In2Ga5P7 (indium gallium phosphide) (space group R3m, no. 160) / MACE-MPA-0+D3(BJ) (machine-learned potential) / compression modulus: 78 GPa
Mg2YSi2 (magnesium yttrium silicide) (space group P4/mmm, no. 123), (001) biaxial strain, ε = -0.8% / DFT-HSE06 / calculated band gap: 0.00 eV
ZrCo2P2 (space group P-3m1), at 3 GPa / DFT-r2SCAN / cell volume per atom: 13.7 Å^3/atom
ordered In0.5Al0.5Sb (space group P-4m2, no. 115), under 1 GPa pressure / LAK / cell volume per atom: 33.2 Å^3/atom
Zn-Ni-In compound Zn2Ni3In (space group R-3m, no. 166) / DFT (LDA) / DOS within ~0.2 eV of EF: 0.831 states/eV per atom
NaLiZrSe3 (sodium lithium zirconium selenide) (space group C2/m, no. 12), (001) biaxial strain, ε = -0.8% / DFT-r2SCAN (remark: without LO-TO splitting) / highest Γ-point phonon frequency: 281 cm^-1
Zn6S3Se2Te (space group P31m, no. 157) / DFT-r2SCAN / cell volume per atom: 22.0 Å^3/atom
LuBS3 (space group C2/m, no. 12) / DFT-r2SCAN (remark: without LO-TO splitting) / highest Γ-point phonon frequency: 684 cm^-1
LiAg2Ga3O6 (space group C2/m) / DFT-HSE06 / compression modulus: 145 GPa
MoPd8 (space group I4/mmm) / PET-OMat-S (machine-learned potential) / cell volume per atom: 15.2 Å^3/atom
ordered Sn0.1Ge0.2Si0.7 (space group R3m, no. 160) / DFT-HSE06 / electron band mass: 0.28 mₑ
Rh-Co compound Rh7Co (space group Fm-3m, no. 225) / optB86b-vdW (remark: not the ground state) / DOS within ~0.2 eV of EF: 1.395 states/eV per atom / spin polarization around the Fermi energy: 3.45 % / maximum spin magnetic moment on a single atom: 1.881 μ_B
Sr2AuP (space group R3m) / PBEsol on HSE06 bands + SOC / direction-averaged μe at 300 K: 109.9 cm2/V·s / electron mobility perpendicular to the c axis at 300 K: 123.0 cm2/V·s / μn (∥ c, T = 300 K): 83.67 cm2/V·s
AuAlTe2 (gold aluminum telluride) (space group I-42d, no. 122) / vdW-DF2 (remark: without LO-TO splitting) / highest Γ-point phonon frequency: 271 cm^-1
Rb2LuAgCl6 (space group Fm-3m) / CHGNet 0.3.0 (machine-learned potential) / lowest optical phonon frequency at Γ (imaginary shown as negative): -38.97 cm^-1
NaHg2AlS4 (sodium mercury aluminum sulfide) (space group I-42m, no. 121) / DFT-PBEsol / E_f: -0.70 eV atom⁻¹
YZnPO (space group P4/nmm, no. 129) / DFT-PBEsol / E_f: -1.90 eV atom⁻¹
ordered Ba1.5Sr0.5HfSe4 (space group C2, no. 5) / DFT-PBEsol / Debye temperature (elastic): 149.8 K
ordered Cd0.5Zn0.5S0.25Te0.75 (space group Amm2, no. 38) / DFT-r2SCAN / calculated band gap: 0.76 eV
ordered Ga0.2Al0.8As0.2Sb0.8 (space group R3m, no. 160), +3% biaxial (0001) strain at constant perpendicular cell length / DFT-PBEsol / lowest optical phonon frequency at Γ (imaginary shown as negative): 37.29 cm^-1
Ba3Y4O9 (barium yttrium oxide) (space group R-3, no. 148) / DFT-r2SCAN / E_f: -3.47 eV atom⁻¹
Al5P3O3 (space group Pmm2, no. 25) / SevenNet-0 (machine-learned potential) / E_f: -1.48 eV atom⁻¹
TiFeB2 (titanium iron boride) (space group Amm2, no. 38) / DFT-r2SCAN / E_f: -0.62 eV atom⁻¹
Mg-Ni-Pt-Zn compound MgNiPtZn (space group F-43m, no. 216) / DFT-r2SCAN / cell volume per atom: 13.7 Å^3/atom